## AlAsGa2P2 (Imm2, #44), neutral Ga vacancy (next to 4 P), periodic cell with 30 atoms
PBEsol results
net μ_spin per cell: 1.054 μB
largest local spin magnetic moment μ_spin: 0.077 μB

## CdMgSe2 (Pmn21, #31), (100) facet, t_film = 8.5 Å
PBEsol results
ionization potential (IP): 6.04 eV